Calculations on the reaction Ru(C2H5)Cp(CO)2* → Ru(C2H4)Cp(CO)2* + H* on Ru(0001) precovered with 10.1 O per nm² (1.59 nm² surface supercell) with harmonic transition-state theory on RPBE//rev-vdW-DF2 (remark: any barrier to entering the layer is left out; may be too fast, as any rise to the separated fragments isn't counted) yield a log10 of the reaction probability per collision from the gas (300 °C, if the layer doesn't block it) of -22.4.